Simulation summary

vdW-DF3-opt2 predicts that Au2 Cu3 Sn1 (space group C2, No. 5) (remark: doubtful) has an excess enthalpy over a mechanical mixture of R32 Au₅Sn and R32 Cu₅Sn of -6.367 meV atom⁻¹.
DFT (PBEsol) gives Au1 Cu4 Sn1 (space group C2, No. 5) (remark: doubtful) an excess enthalpy over a mechanical mixture of R32 Au₅Sn and R32 Cu₅Sn of -20.29 meV atom⁻¹.